Compound & Case & Functional & Remark & Result \\
\hline
wurtzite GaN with Sr on 12.5% of the cation sites and Zr on 12.5% of the cation sites & stress-free, one quasi-random Ga36Sr6Zr6N48 cell & r²SCAN+rVV10 & - & average bond length of Sr 2.407 Å \\
a (001) superlattice of perovskite SrTiO3 and CaTiO3 & 3 and 1 cation planes in turn, stress-free, space group Pmc21 & r²SCAN+rVV10 & not checked against measurements & average Sr bond length 2.709 Å; shortest bond distance involving strontium 2.480 Å; effective coordination number of Sr 10.9; largest Sr displacement magnitude u_max from ideal positions 0.02 Å; average Ca bond length 2.541 Å; shortest bond distance involving calcium 2.429 Å \\